DFT results

We ran r2SCAN+U on rhombohedral C4Mn3NaO12 (R32, No. 155) and found that its computed band gap of the insulating spin channel is 5.10 eV.

We ran DFT-r2SCAN on cubic Fe4Sb12Sc (Im-3, No. 204) and found that its net magnetic moment μ is 0.00 Bohr magnetons per atom.

We ran DFT-r2SCAN on orthorhombic Al2CaGa (Pnma, No. 62) and found that its atomic volume is 21.8 Å³ per atom.

We ran DFT-HSE06 on monoclinic Mn2NbO12V3 (Pm, No. 6) and found that its maximum absolute local magnetic moment on Mn (atomic-sphere integration) is 4.14 Bohr magnetons and its maximum absolute local magnetic moment on V (atomic-sphere integration) is 0.12 Bohr magnetons.

We ran DFT-r2SCAN on orthorhombic ScY5Zn6 (Cmmm, No. 65) and found that its avg. Bader vol. (Y) is 17.4 Å³, its avg. Bader vol. (Sc) is 13.3 Å³ and its avg. Bader vol. (Zn) is 27.2 Å³.

We ran DFT-r2SCAN on TaNi4Pd (F-43m) and found that its mean net atomic charge of Ta from Bader analysis is 1.54 e, its mean net atomic charge of Ni from Bader analysis is -0.26 e and its mean net atomic charge of Pd from Bader analysis is -0.51 e.

We ran r2SCAN shifted to the HSE06 gap on monoclinic F5SrZn (C2/c, No. 15) and found that its direct-transition absorption onset at α = 10 × 10⁴ cm⁻¹ is 1.60 eV and its theoretical maximum power conversion efficiency of a 0.5 μm thick solar cell from direct absorption is 27.5 %.

When monoclinic CeRb3Se6Th2 (C2/m, No. 12) is calculated with r2SCAN+rVV10, the minimum Th–Se interatomic distance is 2.96 Å, the minimum Ce–Se interatomic distance is 3.03 Å and the minimum Rb–Se interatomic distance is 3.37 Å.